{"compound": "diamond-cubic germanium", "space_group": "Fd-3m, #227", "system": "In-vacancy complex, at the measured lattice, charge 0, spin 1/2, about C2h symmetry, nucleus: Ge with 4 Ge at 2.45 to 2.48 Å, 4.16 Å from the atom with the most spin, mean of 2 alike", "method": "DD-PBE0 on HSE06 geometries", "remark": "probably depends on the cell's size; sensitive to the k-mesh; rough, as it's sensitive to the k-mesh; the isotropic part lacks core polarization", "a_iso(⁷³Ge) [MHz]": -10.3, "⁷³Ge dipolar hyperfine constant T (A∥ = a_iso + 2T) [MHz]": -0.65}
{"compound": "α-quartz germanium dioxide", "system": "complex formed by a Si atom occupying a Ge lattice site and a F atom occupying an O lattice site, charge 0, spin 1/2, about C1 symmetry, nucleus: Ge with 3 O at 1.77 to 1.78 Å, with the most spin", "method": "HSE06", "remark": "this charge is never the stable one; the isotropic part lacks core polarization", "a_iso(⁷³Ge) [MHz]": -769, "⁷³Ge dipolar hyperfine constant T (A∥ = a_iso + 2T) [MHz]": -19.9}